{"formula": "GaVS4", "sg": "Cmcm", "case": "-1.6% biaxial strain in the (001) plane", "xc": "PET-OMAD-S (machine-learned potential)", "cell volume per atom [A^3/atom]": 19.9}
{"formula": "Ag₅CuSn₂", "sg": "Pmm2", "xc": "PET-OMat-S (machine-learned potential)", "formation energy from the elements [eV atom⁻¹]": 0.01}
{"formula": "CeGa₂Ir₂", "sg": "I4/mmm", "xc": "revPBE", "largest on-site spin moment [Bohr magnetons]": 0.604}
{"formula": "Na₄S₄Sn", "sg": "P4̄2₁c", "case": "+2% uniaxial strain along [110]", "xc": "PBEsol+D3(BJ)", "effective mass of electrons [m_e]": 0.31}
{"formula": "Mg3Na2P2S", "sg": "P4/mmm", "case": "-2.4% biaxial strain in the (001) plane, other dimensions held", "xc": "SevenNet-0 (machine-learned potential)", "minimum optical phonon frequency ω_min at the Γ point (imaginary modes negative) [1/cm]": 58.95}
{"formula": "AlCo", "sg": "R3̄m", "case": "-1% biaxial strain in the (0001) plane", "xc": "PBEsol", "total magnetic moment per atom [μB/atom]": 0.27}
{"formula": "Hf₂NbO₈Zr", "sg": "C222", "xc": "MACE-MPA-0 (machine-learned potential)", "formation energy from the elements [eV atom⁻¹]": -3.37}
{"formula": "tetragonal GeS₂", "sg": "I4̄2d", "xc": "LDA", "minimum optical phonon frequency ω_min at the Γ point (imaginary modes negative) [1/cm]": 91.38, "average ε∞": 6.700}